* ZrSeTe, two-dimensional crystal: r2SCAN meta-GGA (remark: doubtful) ionization potential 5.94 eV